bare copper(100), reaction Hf(NMe2)4 → C8H23HfN4* + H* (by C-H scission; Hf(NMe2)4 = tetrakis(dimethylamido)hafnium) at a full inhibitor layer of butanethiol (bound by BuSH → C4H9S* + ½ H2; 5.9 per nm²), in-plane cell area 1.01 nm² by rev-vdW-DF2//r2SCAN+rVV10 (remark: not checked against measurements; a surface atom is drawn up, over an unknown barrier; from a constrained structure, not a true saddle) -> transition-state energy (relative to the separated reactants) 3.51 eV, activation barrier (from the adsorbed state) 4.12 eV